Calculated properties

At the r2SCAN+rVV10 level, Cr2WSe5 (P63) shows a formation energy of -0.69 eV per atom.

According to r2SCAN+U, AlF3Mn2O2 (P-1) has a formation energy of -2.94 eV per atom.

At the r²SCAN level, Cu3IrO5 (P-1) shows a formation energy of -0.75 eV per atom.

According to r2SCAN+rVV10, BiMo2O7 (Pnma) has a formation energy of -1.98 eV per atom.

At the r2SCAN+rVV10 level, AgCuF3 (Pnma) shows a formation energy of -1.60 eV per atom.

According to r2SCAN+rVV10, Mg3P4Y2 (P2/m) has a formation energy of -1.26 eV per atom.

According to r2SCAN+rVV10, MgP4Pd5 (P4/mmm) has a formation energy of -0.41 eV per atom.

At the r2SCAN+rVV10 level, Se2TeZn3 (I-4m2) shows a formation energy of -0.71 eV per atom.

At the r2SCAN+rVV10 level, AgAuO·H2O (P1) shows a formation energy of -0.59 eV per atom.

According to r²SCAN, orthorhombic palladium monosilicide has a formation energy of -0.51 eV per atom. In the lab, it shows a formation enthalpy of -57.7 kJ/mol (298 K).

According to r²SCAN, Hf2N4Si (Fddd) has a formation energy of -1.57 eV per atom.

According to r²SCAN, Y2MoO5 (P-1) has a formation energy of -3.26 eV per atom.

According to r²SCAN, AuGaTi (F-43m) has a formation energy of -0.47 eV per atom.

At the r2SCAN+rVV10 level, Mg3N5PSi (P6_3mc) shows a formation energy of -1.00 eV per atom.

According to r²SCAN, MgN2V (P2/c) has a formation energy of -1.18 eV per atom.

According to r2SCAN+rVV10, Sc2S3 (C2/m) has a formation energy of -2.21 eV per atom. Measurements on Sc2S3 (Fddd) find a formation enthalpy of -1171.5 kJ/mol, or -2.4284 eV/atom (298 K).

At the r2SCAN+rVV10 level, S5Sb2Si (C2/c) shows a formation energy of -0.45 eV per atom.

At the r²SCAN level, GaMn3V4 (Im-3m) shows a formation energy of -0.19 eV per atom.

At the r²SCAN level, Ag2GaZr (Fm-3m) shows a formation energy of -0.10 eV per atom.

According to r²SCAN, Bi2SeY2Zr (P6_3/mmc) has a formation energy of -1.14 eV per atom.

At the r2SCAN+rVV10 level, Cr2RuSb6 (P2_1/c) shows a formation energy of -0.15 eV per atom.

According to r2SCAN+U, RbFeO2 (Cc) has a formation energy of -1.78 eV per atom.

At the r2SCAN+U level, BMnO5Y (C2/m) shows a formation energy of -2.82 eV per atom.

At the GGA-PBEsol level, BaK3Mo2Nb2O12 (Fdd2) shows a formation energy of -2.48 eV per atom.

According to r2SCAN+rVV10, MoCoPd3P5 (P2) has a formation energy of -0.47 eV per atom.

At the r2SCAN+rVV10 level, Bi2Pd3S6 (C2/m) shows a formation energy of -0.40 eV per atom.

At the r2SCAN+rVV10 level, NbOScSe3 (Pnma) shows a formation energy of -1.73 eV per atom.

According to r²SCAN, SrSiF6 (strontium hexafluorosilicate) (P4_2/mcm) has a formation energy of -3.78 eV per atom.

At the r²SCAN level, Co15Ni2Pd (P-62m) shows a formation energy of 0.03 eV per atom.

According to r²SCAN, Cu2Mo2O5 (P-1) has a formation energy of -1.56 eV per atom.

According to r²SCAN, N3PZn2 (Cc) has a formation energy of -0.52 eV per atom.

According to r²SCAN, B6GaMn22 (Fm-3m) has a formation energy of -0.18 eV per atom.